{"compound": "Rb_i in a-SiN:H ([H] = 20 at.%)", "system": "charge state +1, averaged over cells", "method": "DFT (r2SCAN)", "remark": "the glass is a bond-switching model", "Bader charge of Rb (at the transition state of migration) [e]": 0.80, "net spin moment (at the transition state of migration) [μB]": 0, "distance from Rb to its nearest atom (at the transition state of migration) [Å]": 2.33, "strain energy of the glass (at the transition state of migration) [eV]": 1.55}